DFT results

| Crystal | Symmetry | Case | Theory | Magnetic moment [μB/atom] |
|---|---|---|---|---|
| cubic ThFe2 | Fd-3m, #227 | under an applied pressure of 3 GPa | LDA (VWN) | 1.02 |
| TaVNb2S8 | - | sheet | WC | 0.11 |
| trigonal CoAg | P-3m1, #164 | - | revPBE | 0.84 |
| rhombohedral SbFeO3 | R3c, #161 | under biaxial strain of +1% in the (0001) plane | DFT-HSE06 | 0.00 |